{"compound": "rhombohedral Ce2Co5Fe12", "space_group": "R-3m", "method": "DFT (r2SCAN)", "remark": "doubtful", "density of electronic states g(E) within roughly 0.4 eV on either side of the Fermi level [states/eV per atom]": 1.019, "spin polarization around the Fermi energy [%]": -69.18, "maximum atom-resolved spin moment [Bohr magnetons]": 2.843}
{"compound": "triclinic S8Ti2VZr", "space_group": "P-1", "system": "neutral missing Ti atom (site 1 of 2), supercell size: 36 atoms", "method": "r2SCAN+D3(BJ)-ATM", "density of electronic states g(E) within roughly 0.4 eV on either side of the Fermi level [states/eV per atom]": 0.341, "total spin moment per cell [Bohr magnetons]": 0.000, "maximum atom-resolved spin moment [Bohr magnetons]": 0.000}